{"compound": "α-cristobalite SiO2(101) with 4.9 single silanols per nm²", "system": "reaction O-Sn(NMe2)3* + NH3 → O-Sn(NH2)(NMe2)2* + HNMe2 (co-reactant's ligand exchange; following O-H* + Sn(NMe2)4 → O-Sn(NMe2)3* + HNMe2; the grafted Sn is bonded to one O of the surface), 1.63 nm² cell", "method": "RPBE//r2SCAN+rVV10", "remark": "r2SCAN+rVV10 missed its lab check on barriers", "Ea (relative to the adsorbed state) [eV]": 0.80, "energy of the transition state above the separated reactants [eV]": 0.46, "activation energy of the reverse reaction starting from the adsorbed products [eV]": 0.50, "maximum uphill energy along the full pathway through desorption, from any state to any later one [eV]": 0.80}
{"compound": "amorphous Si3N4 with 4.3 NH2 and 4.3 NH per nm²", "system": "reaction N-H* + RuCpEt(CO)2 → N-Ru(C5H5)(CO)2* + C2H6 (RuCpEt(CO)2 = dicarbonyl(cyclopentadienyl)(ethyl)ruthenium), 1.16 nm² cell", "method": "rev-vdW-DF2//r2SCAN+rVV10", "remark": "r2SCAN+rVV10 missed its lab check on barriers; its edge-sharing tetrahedra may be unusually reactive; one patch of a glass that a learned potential made; the slab has a lower form", "activation energy Ea referenced to the adsorbed state [eV]": 2.13, "saddle-point energy relative to the isolated reactants [eV]": 1.43}